Task: estimate the r2SCAN+rVV10 result for monolayer WS2 on Nb(110).
Answer: work of adhesion W<sub>adh</sub> for rigid separation 1.89 J m-2, equilibrium interlayer distance d<sub>eq</sub> 2.04 Å, contact work function 4.68 eV and sheet-induced vacuum level shift -0.149 eV

Q: What does r2SCAN give for NbSi<sub>2</sub> on an AlP(110) substrate?
A: The energy per unit interface area is 1.66 J m-2.

Q: What does r2SCAN give for ZrCuSiAs [P4/nmm, #129]?
A: The modulus of elasticity in shear is 83 GPa and the elastic modulus (E) is 206 GPa.

Q: What does r2SCAN+rVV10 give for I4/m Ga2Te5(121) on I-42d CuInSe2(110), fit 2?
A: The ideal work of separation (W<sub>sep</sub>) is 0.381 J m-2, the closest atomic contact across the interface is 2.45 Å and the interface dipole is -0.0768 eV.

Task: estimate the r2SCAN+rVV10 with HSE06 band edges result for monolayer SnS2 on HfSiS (remark: this method failed a lab check: a barrier's change between two contacts, against spectra).
Answer: electron barrier height 0.266 eV and hole barrier height 2.20 eV

Q: What does HSE06 + SOC give for a Ga<sub>0.8125</sub>Al<sub>0.1875</sub>N/AlN heterostructure, coherently strained to (0001)-oriented AlN (remark: this method failed a lab check: barrier for holes)?
A: The valence band offset ΔE<sub>v</sub> (positive if lower in AlN) is 0.724 eV.

Task: estimate the r2SCAN+rVV10 result for a film of rhombohedral MoS<sub>2</sub>(0001) on hexagonal CdS(0001)A.
Answer: ideal work of separation (W<sub>sep</sub>) 0.359 J m-2, closest atomic contact across the interface 3.21 Å and interface dipole -0.242 eV

Task: estimate the r2SCAN result for Re on AlAs(001).
Answer: energy per unit interface area 1.71 J m-2

Task: estimate the r2SCAN+rVV10 result for a film of fcc Cu(111) on orthorhombic PdF<sub>4</sub>(110) (remark: this method failed a lab check: work of separation).
Answer: ideal work of separation (W<sub>sep</sub>) 3.07 J m-2

Q: What does r2SCAN+rVV10 give for a film of A15 Nb<sub>3</sub>Te(111) on rhombohedral NiBr<sub>2</sub>(0001)?
A: The closest atomic contact across the interface is 2.69 Å and the interface dipole is -1.23 eV.

Task: estimate the r2SCAN+rVV10 result for a 1T-TaS<sub>2</sub> contact to 1L-PtTe<sub>2</sub>.
Answer: work of adhesion W<sub>adh</sub> for rigid separation 0.328 J m-2, equilibrium interlayer distance d<sub>eq</sub> 3.31 Å, contact work function 5.21 eV and sheet-induced vacuum level shift -0.445 eV

Q: What does r2SCAN+rVV10 with HSE06 band edges give for monoclinic B<sub>4</sub>C(010) grown on tetragonal InGaSb<sub>2</sub>(100) [zincblende (110)]?
A: The valence band offset ΔE<sub>v</sub> (positive if lower in InGaSb<sub>2</sub>) is -1.80 eV and the conduction band offset ΔE<sub>c</sub> (positive if lower in InGaSb<sub>2</sub>) is 1.87 eV.